SrMgSi4 (P6/mmm) by r2SCAN → 300 K lattice-scattering resistivity in the basal plane 20.66 uOhm cm, c-axis electron-phonon resistivity at 300 K 57.34 uOhm cm, electron-phonon coupling constant λ 1.010, electron MFP at 300 K 4.490 nm
NbPdAl (P6_3/mmc), in the unit cell of NbPdGa by r2SCAN → 300 K lattice-scattering resistivity in the basal plane 77.09 uOhm cm, c-axis electron-phonon resistivity at 300 K 28.82 uOhm cm, electron-phonon coupling constant λ 0.954, electron MFP at 300 K 2.283 nm
Sc3S2 (R-3m), -1.2% axial strain in the [0001] direction by r2SCAN → 300 K lattice-scattering resistivity in the basal plane 106.2 uOhm cm, c-axis electron-phonon resistivity at 300 K 66.22 uOhm cm, electron-phonon coupling constant λ 0.400, electron MFP at 300 K 2.795 nm
ScSb (scandium antimonide) (P6_3/mmc) by PBEsol → 300 K lattice-scattering resistivity in the basal plane 15.55 uOhm cm, c-axis electron-phonon resistivity at 300 K 25.93 uOhm cm, electron-phonon coupling constant λ 0.103, electron MFP at 300 K 23.52 nm
Sc3CuZn3Si2 (P-62m) by r2SCAN → 300 K lattice-scattering resistivity in the basal plane 32.41 uOhm cm, c-axis electron-phonon resistivity at 300 K 17.68 uOhm cm, electron-phonon coupling constant λ 0.153, electron MFP at 300 K 12.56 nm
Mg4LaGa3 (P4/mmm) by r2SCAN → 300 K lattice-scattering resistivity in the basal plane 13.24 uOhm cm, c-axis electron-phonon resistivity at 300 K 25.59 uOhm cm, electron-phonon coupling constant λ 0.265, electron MFP at 300 K 13.45 nm
Pd5AuCu2 (I4/mmm) by PBEsol (remark: doubtful) → 300 K lattice-scattering resistivity in the basal plane 6.507 uOhm cm, electron-phonon coupling constant λ 0.222, electron MFP at 300 K 15.23 nm
WMoCuAl9 (P312) by r2SCAN (remark: doubtful) → 300 K lattice-scattering resistivity in the basal plane 223.0 uOhm cm, c-axis electron-phonon resistivity at 300 K 225.1 uOhm cm, electron-phonon coupling constant λ 2.362, electron MFP at 300 K 2.289 nm
SrNiGe (P4/nmm) by r2SCAN → 300 K lattice-scattering resistivity in the basal plane 46.52 uOhm cm, c-axis electron-phonon resistivity at 300 K 116.0 uOhm cm, electron-phonon coupling constant λ 0.775, electron MFP at 300 K 2.959 nm
Ti3MoN4 (P-6m2), in the unit cell of W3MoN4 by PBEsol → 300 K lattice-scattering resistivity in the basal plane 53.80 uOhm cm, c-axis electron-phonon resistivity at 300 K 57.50 uOhm cm, electron-phonon coupling constant λ 0.476, electron MFP at 300 K 3.050 nm
Ca2LaSc (P4mm), in the unit cell of Ca2LaY by PBEsol (remark: doubtful) → 300 K lattice-scattering resistivity in the basal plane 107.8 uOhm cm, c-axis electron-phonon resistivity at 300 K 117.1 uOhm cm, electron-phonon coupling constant λ 0.258, electron MFP at 300 K 3.207 nm
TiZr2Zn3 (P4/mmm) by PBEsol (remark: doubtful) → 300 K lattice-scattering resistivity in the basal plane 30.18 uOhm cm, c-axis electron-phonon resistivity at 300 K 37.04 uOhm cm, electron-phonon coupling constant λ 0.082, electron MFP at 300 K 16.32 nm
PtAg2 (I4/mmm) by PBEsol → 300 K lattice-scattering resistivity in the basal plane 3.087 uOhm cm, c-axis electron-phonon resistivity at 300 K 3.888 uOhm cm, electron-phonon coupling constant λ 0.163, electron MFP at 300 K 29.39 nm
YLaRu2Sn2 (P4mm) by r2SCAN → 300 K lattice-scattering resistivity in the basal plane 54.89 uOhm cm, c-axis electron-phonon resistivity at 300 K 73.70 uOhm cm, electron-phonon coupling constant λ 0.365, electron MFP at 300 K 4.099 nm
V4ZnAlC2 (P-6m2), on the lattice of V4AuAlC2 by r2SCAN → 300 K lattice-scattering resistivity in the basal plane 42.02 uOhm cm, c-axis electron-phonon resistivity at 300 K 99.14 uOhm cm, electron MFP at 300 K 3.764 nm
HfTaAg (P4/nmm) by PBEsol → 300 K lattice-scattering resistivity in the basal plane 21.40 uOhm cm, c-axis electron-phonon resistivity at 300 K 39.36 uOhm cm, electron-phonon coupling constant λ 0.540, electron MFP at 300 K 4.446 nm
ZrNi2B2 (I4/mmm) by r2SCAN → 300 K lattice-scattering resistivity in the basal plane 21.66 uOhm cm, c-axis electron-phonon resistivity at 300 K 8.863 uOhm cm, electron-phonon coupling constant λ 0.335, electron MFP at 300 K 8.086 nm
CaTaIr2Al (I-4m2), in the unit cell of CaZrIr2Al by PBEsol → 300 K lattice-scattering resistivity in the basal plane 45.57 uOhm cm, c-axis electron-phonon resistivity at 300 K 39.79 uOhm cm, electron-phonon coupling constant λ 0.464, electron MFP at 300 K 3.898 nm
RuNi (P3m1) by r2SCAN → 300 K lattice-scattering resistivity in the basal plane 18.20 uOhm cm, c-axis electron-phonon resistivity at 300 K 32.04 uOhm cm, electron-phonon coupling constant λ 0.605, electron MFP at 300 K 3.039 nm
TaIrAl (I4mm) by r2SCAN → 300 K lattice-scattering resistivity in the basal plane 34.71 uOhm cm, c-axis electron-phonon resistivity at 300 K 20.73 uOhm cm, electron-phonon coupling constant λ 0.550, electron MFP at 300 K 5.270 nm
ScPdAg (I4mm), in the unit cell of ScAuAg by PBEsol → 300 K lattice-scattering resistivity in the basal plane 17.34 uOhm cm, c-axis electron-phonon resistivity at 300 K 15.28 uOhm cm, electron-phonon coupling constant λ 0.262, electron MFP at 300 K 8.197 nm
K (Im-3m), -2% biaxial strain in the (001) plane by PBEsol → 300 K lattice-scattering resistivity in the basal plane 5.723 uOhm cm, c-axis electron-phonon resistivity at 300 K 5.609 uOhm cm, electron-phonon coupling constant λ 0.129, electron MFP at 300 K 38.49 nm; vs experiment: unstrained K (Im-3m): resistivity 6.15 μΩ cm (273 K), resistivity 7.39 μΩ cm (polycrystal, 298 K), electron–phonon coupling constant 0.13 (empirical, from tunnelling, Tc and specific heat)
LaAu2ZnGa2 (P-3m1) by r2SCAN → 300 K lattice-scattering resistivity in the basal plane 30.73 uOhm cm, c-axis electron-phonon resistivity at 300 K 70.67 uOhm cm, electron-phonon coupling constant λ 0.906, electron MFP at 300 K 3.946 nm
Ta2MoAlN2 (P4/nmm) by r2SCAN → 300 K lattice-scattering resistivity in the basal plane 16.70 uOhm cm, c-axis electron-phonon resistivity at 300 K 465.2 uOhm cm, electron-phonon coupling constant λ 0.581, electron MFP at 300 K 10.03 nm
Ti4C2GeZn (P-6m2), in the unit cell of Ti4C2GeSn by r2SCAN → 300 K lattice-scattering resistivity in the basal plane 21.19 uOhm cm, c-axis electron-phonon resistivity at 300 K 200.5 uOhm cm, electron-phonon coupling constant λ 0.441, electron MFP at 300 K 6.880 nm
CaRuNiGa2 (I-4m2) by r2SCAN → 300 K lattice-scattering resistivity in the basal plane 31.58 uOhm cm, c-axis electron-phonon resistivity at 300 K 212.5 uOhm cm, electron-phonon coupling constant λ 0.260, electron MFP at 300 K 7.456 nm
La3O2S (P-3m1), in the unit cell of La3N2S by r2SCAN → 300 K lattice-scattering resistivity in the basal plane 68.39 uOhm cm, c-axis electron-phonon resistivity at 300 K 38.99 uOhm cm, electron-phonon coupling constant λ 0.695, electron MFP at 300 K 3.855 nm
Pt2Zn2Sn (P-3m1) by r2SCAN → 300 K lattice-scattering resistivity in the basal plane 12.41 uOhm cm, c-axis electron-phonon resistivity at 300 K 22.54 uOhm cm, electron-phonon coupling constant λ 0.581, electron MFP at 300 K 7.402 nm
In2NiCu (P4/mmm), on the lattice of Mg2NiCu by r2SCAN → 300 K lattice-scattering resistivity in the basal plane 5.870 uOhm cm, c-axis electron-phonon resistivity at 300 K 6.094 uOhm cm, electron-phonon coupling constant λ 0.245, electron MFP at 300 K 22.47 nm
Ta (tantalum) (Im-3m), +1.2% axial strain in the [111] direction by r2SCAN → 300 K lattice-scattering resistivity in the basal plane 14.80 uOhm cm, c-axis electron-phonon resistivity at 300 K 14.74 uOhm cm, electron-phonon coupling constant λ 1.036, electron MFP at 300 K 3.279 nm; vs experiment: unstrained Ta (Im-3m): resistivity 13.5 μΩ cm (298 K), electron–phonon coupling constant 0.69 (tunnelling); unstrained Ta (body-centered cubic, Im-3m): resistivity 13.5 μΩ cm (293 K)
V4AuSnC2 (P-6m2) by r2SCAN → 300 K lattice-scattering resistivity in the basal plane 38.12 uOhm cm, c-axis electron-phonon resistivity at 300 K 195.7 uOhm cm, electron-phonon coupling constant λ 0.549, electron MFP at 300 K 2.928 nm
Ru2Ni (P-3m1) by r2SCAN → 300 K lattice-scattering resistivity in the basal plane 14.17 uOhm cm, c-axis electron-phonon resistivity at 300 K 20.96 uOhm cm, electron-phonon coupling constant λ 0.754, electron MFP at 300 K 3.277 nm